Simulation summary

CH3CO(a) → CH3(a) + CO(a) on oxygen-precovered ruthenium (0001) at 13.8 O nm⁻² (slab cell with a surface area of 1.02 nm²) was studied in harmonic transition-state theory on RPBE//rev-vdW-DF2 (remark: the layer rearranges into a higher form than its reference, and a lower one may exist), where its log10 of the forward rate constant in s⁻¹ at 200 °C equals -1.1, its log10 of the forward rate constant in s⁻¹ at 300 °C equals 1.3, its log10 of the forward rate constant in s⁻¹ at 400 °C equals 2.9 and its base-10 logarithm of the per-site reverse rate constant in s⁻¹ at 300 °C and unit coverages equals 7.7. the reaction SiClF2* → SiF2* + Cl* on Si-terminated Mo3Si(110) was studied in harmonic transition-state theory on optB88-vdW//rev-vdW-DF2 (remark: the same calculation in rev-vdW-DF2 missed its lab check on barriers), where its log10 of the forward rate constant in s⁻¹ at 200 °C equals 8.4, its log10 of the forward rate constant in s⁻¹ at 300 °C equals 9.2, its log10 of the forward rate constant in s⁻¹ at 400 °C equals 9.8 and its base-10 logarithm of the per-site reverse rate constant in s⁻¹ at 300 °C and unit coverages equals 12.0. Within harmonic transition-state theory on r²SCAN+rVV10//rev-vdW-DF2, the elementary step CHC* → CH* + C* on HfN(100) with mixed Hf/N termination (remark: the same calculation in rev-vdW-DF2 missed its lab check on barriers; the program warned about an electronic state) is found to have a log10 of the forward rate constant in s⁻¹ at 200 °C of -15.4, a log10 of the forward rate constant in s⁻¹ at 300 °C of -10.6, a log10 of the forward rate constant in s⁻¹ at 400 °C of -7.1 and a base-10 logarithm of the per-site reverse rate constant in s⁻¹ at 300 °C and unit coverages of 3.2. CH3C(CH3)N* → CH3C(CH2)N* + H* on Ni(111) was studied in harmonic transition-state theory on r²SCAN+rVV10//rev-vdW-DF2 (remark: the same calculation in rev-vdW-DF2 missed its lab check on barriers), where its log10 of the forward rate constant in s⁻¹ at 200 °C equals 4.5, its log10 of the forward rate constant in s⁻¹ at 300 °C equals 5.9, its log10 of the forward rate constant in s⁻¹ at 400 °C equals 6.8 and its base-10 logarithm of the per-site reverse rate constant in s⁻¹ at 300 °C and unit coverages equals 7.0. the reaction Rh(Me-amd)(CO)2* → Rh(CH3NC(CH3)NCH2)(CO)2* + H* on Rh(111) (Me-amd: N,N'-dimethylacetamidinate) was studied in harmonic transition-state theory on rev-vdW-DF2 (remark: this method missed its lab check on barriers), where its log10 of the forward rate constant in s⁻¹ at 200 °C equals 8.0, its log10 of the forward rate constant in s⁻¹ at 300 °C equals 9.0, its log10 of the forward rate constant in s⁻¹ at 400 °C equals 9.8 and its log10 of the reactive sticking coefficient at 300 °C equals 0.0. Within harmonic transition-state theory on RPBE//rev-vdW-DF2, the reaction Ir(Me-amd)(CO)2* + H* → Ir(CO)2* + HMe-amd* on Si-terminated IrSi(011) (axes b < a < c) (HMe-amd: N,N'-dimethylacetamidine, Me-amd: N,N'-dimethylacetamidinate) is found to have a base-10 logarithm of the per-site forward rate constant in s⁻¹ at 200 °C and unit coverages of 8.6, a base-10 logarithm of the per-site forward rate constant in s⁻¹ at 300 °C and unit coverages of 9.3, a base-10 logarithm of the per-site forward rate constant in s⁻¹ at 400 °C and unit coverages of 9.8 and a base-10 logarithm of the per-site reverse rate constant in s⁻¹ at 300 °C and unit coverages of -1.8. Within harmonic transition-state theory on r²SCAN+rVV10//rev-vdW-DF2, the breakup of surface-bound CH3CH2CH2CH2 into surface-bound CH3CH2CH2CH and H fragments on (021)-oriented, Si-terminated C49 TiSi2 (crystal axes chosen so that a < c < b) (remark: the same calculation in rev-vdW-DF2 missed its lab check on barriers) is found to have a log10 of the forward rate constant in s⁻¹ at 200 °C of 3.7, a log10 of the forward rate constant in s⁻¹ at 300 °C of 5.4, a log10 of the forward rate constant in s⁻¹ at 400 °C of 6.6 and a base-10 logarithm of the per-site reverse rate constant in s⁻¹ at 300 °C and unit coverages of 8.4. Within harmonic transition-state theory on rev-vdW-DF2, the reaction Al(acac)(CH3)* → Al(CH3)* + acac* on Mo(321) (acac: acetylacetonate) (remark: this method missed its lab check on barriers) is found to have a log10 of the forward rate constant in s⁻¹ at 200 °C of 2.6, a log10 of the forward rate constant in s⁻¹ at 300 °C of 4.5, a log10 of the forward rate constant in s⁻¹ at 400 °C of 5.8 and a base-10 logarithm of the per-site reverse rate constant in s⁻¹ at 300 °C and unit coverages of 2.1.